HSE06 gives KBr2 (C2/m) (+1.5% biaxial strain in the (100) plane) a volume per atom of 43.2 Å3/atom.

PBEsol gives Zr5In (Cmmm) (remark: doubtful: the average over energy may be far from the value at the Fermi level itself, and can even change the other way) a near-Fermi-level density of states (DOS, window half-width ≈ 0.2 eV) of 1.139 states/eV per atom.

r²SCAN gives Li2AgPO4 (I-42m) a ρ_calc of 4.183 g/cm3, a mean distance to the closest neighbouring atom of 1.759 Å, a unit-cell parameter a of 4.821 Å, a c-axis length of 7.403 Å and a mean bond length between the Li site and its 4 nearest neighbours of 1.998 Å.

LDA gives Cd2Ge2P3As (C2) an average electron effective mass of 0.04 m_e.

HISS predicts that ZnFeSb (P4/nmm) has a calculated energy gap of 0.00 eV.

r²SCAN gives InAl5PAs5 (Pmm2) (at 8 GPa) a min. optical phonon freq. at Γ (imag. as negative) of 49.87 cm⁻¹, an average lattice thermal conductivity at 300 K of 26.60 W m-1 K-1 and a Tr(κ_L)/3 at 300 K with zero isotopic mass variance of 26.62 W m-1 K-1.

MS2 gives TlHfS2Cl (P21/m) (remark: doubtful: it includes the strain energy of another functional's geometry) a formation enthalpy of -1.39 eV/atom.

HSEsol predicts that LiB (P63/mmc) has a min. optical phonon freq. at Γ (imag. as negative) of 102.5 cm⁻¹.

PBEsol gives Ba2MgSeO6 (Fm-3m) (remark: doubtful) a hole conductivity effective mass (directional harmonic mean) of 1.308 m_e.

r²SCAN predicts that RbTlS (P3m1) has a unit-cell parameter a of 4.338 Å, a c-axis length of 6.360 Å, a ρ_calc of 5.157 g/cm3 and a mean distance to the closest neighbouring atom of 2.987 Å.

MS0 predicts that ScHfZnCd (P4mm) has a formation enthalpy of -0.26 eV/atom.

HISS gives Zn2TiGeO6 (R3) a calculated energy gap of 5.24 eV.

r²SCAN gives La2AuZnAg2 (Cm) a ρ_calc of 8.701 g/cm3, a mean distance to the closest neighbouring atom of 2.854 Å, a unit-cell parameter a of 9.416 Å, a lattice parameter b of 7.498 Å, a c-axis length of 9.426 Å and a conventional unit-cell parameter β of 119.9 °.

PET-OMAD-S (machine-learned potential) gives PtSe (R3m) (+3% biaxial strain in the (0001) plane, other dimensions held) (remark: without LO-TO splitting) a highest Γ-point phonon frequency of 197 cm⁻¹.

MACE-MPA-0 (machine-learned potential) gives BeZnS2 (P3m1) an elastic stiffness constant C44 of 32.15 GPa, a Poisson's ratio (Voigt–Reuss–Hill average) of 0.288, a longitudinal sound velocity v_l (polycrystalline) of 6.296 km/s, a v_t (polycrystal) of 3.433 km/s and a Debye temperature from elastic wave velocities of 440.4 K.

r2SCAN+D4 gives ZnCdS2 (P-4m2) a total (electronic + ionic) dielectric constant of 8.8.